Computed values

Crystal & Case & Method & Remark & ion-clamped dielectric constant in the a direction & bb component of the electronic dielectric tensor & High-frequency dielectric constant along c \\
\hline
Sc/F co-substituted anatase TiO$_{2}$ with 1 Sc on the Ti sublattice and 1 F on the O sublattice per 16 f.u. & Pmm2 symmetry, lowest in energy of the configurations tested, relaxed at zero stress, axes as in ideal anatase (a ≤ b) & PBEsol & the same calculation in PBEsol on the r2SCAN+rVV10 structure missed its lab check & 6.36 & 6.61 & 6.01 \\
RP-structured Sr$_{4}$Ti$_{3}$O$_{10}$ & (001) film at -0.5% biaxial strain, space group Cmce, the ideal Ruddlesden-Popper cell's axes a ≤ b & PBEsol & the same calculation in PBEsol on the r2SCAN+rVV10 structure missed its lab check & 5.76 & 5.76 & 5.50 \\
anatase-phase TiO$_{2}$ with 2 Zn substituted for Ti and 2 O atoms removed in a cell of 8 formula units & lowest-energy config. found, stress σ = 0, s.g. P21, ideal anatase axes a ≤ b & PBEsol on r2SCAN+rVV10 geometries & this method missed its lab check; the anatase cell is probably only metastable; the anatase cell is partly reconstructed & 5.38 & 5.23 & 5.34 \\
TiO$_{2}$ in the rutile structure with Al on 1 of the Ti sites and Cl on 1 of the O sites in 8 formula units & lowest in energy of the arrangements tried, relaxed to σ$_{ij}$ = 0, Cm space group, indexed on the ideal rutile cell with a ≤ b & LDA & the same calculation in PBEsol on the r2SCAN+rVV10 structure missed its lab check & 6.40 & 6.40 & 7.54 \\
yttrium-doped TiO$_{2}$ anatase (2 Y in place of titanium and 1 vacant oxygen site in 8 formula units) & lowest-energy config. found, stress σ = 0, s.g. P1, ideal anatase axes a ≤ b & LDA & the same calculation in PBEsol on the r2SCAN+rVV10 structure missed its lab check; the anatase cell is probably only metastable; the anatase cell is partly reconstructed & 5.28 & 5.15 & 5.32 \\
rutile TiO$_{2}$ supercell (8 formula units) containing 1 oxygen vacancy and 2 Sc substituting for Ti & lowest-energy ordering sampled, (110) thin film, biaxial misfit strain of 0%, Imm2 structure, undistorted rutile axes labeled so that a ≤ b & PBEsol on r2SCAN+rVV10 geometries & this method missed its lab check; for one orientation of the dopants & 5.77 & 5.77 & 6.44 \\
rs-MgO (16-f.u. supercell, 4 Mg replaced with Sr) & single SQS, zero stress, space group P1, pseudocubic axes with a ≤ b ≤ c & PBEsol on r2SCAN+rVV10 geometries & this method missed its lab check & 3.57 & 3.57 & 3.63 \\
perovskite SrTiO3 with 3 Ba for Sr in 4 formula units & lowest arrangement found, (001) film clamped to the lattice of SrRuO3, space group P4mm, pseudocubic axes a ≤ b & PBEsol & the same calculation in PBEsol on the r2SCAN+rVV10 structure missed its lab check; for one orientation of the dopants & 6.33 & 6.33 & 5.56 \\
TiO$_{2}$ in the rutile structure with Al on 1 of the Ti sites and F on 1 of the O sites in 8 formula units & lowest-energy ordering identified, epitaxial (110) film strained biaxially by +2%, P1, parent rutile axes with a ≤ b & PBEsol & the same calculation in PBEsol on the r2SCAN+rVV10 structure missed its lab check & 6.13 & 6.14 & 7.05 \\
B/F co-substituted anatase TiO$_{2}$ with 1 B on the Ti sublattice and 1 F on the O sublattice per 8 f.u. & lowest-energy config. found, stress σ = 0, s.g. P1, ideal anatase axes a ≤ b & LDA & the same calculation in PBEsol on the r2SCAN+rVV10 structure missed its lab check & 6.02 & 5.66 & 5.76 \\
perovskite-structured CaSnO$_{3}$ & Pnma structure fully optimized at 0 GPa, pseudocubic axes chosen so that a ≤ b ≤ c & PBEsol & the same calculation in PBEsol on the r2SCAN+rVV10 structure missed its lab check & 4.37 & 4.41 & 4.41 \\
rutile TiO2 with 2 In for Ti and 1 W for Ti in 8 formula units & lowest arrangement found, stress-free, space group Imm2, the ideal rutile cell's axes a ≤ b & PBEsol on r2SCAN+rVV10 geometries & this method missed its lab check & 5.84 & 5.84 & 6.56 \\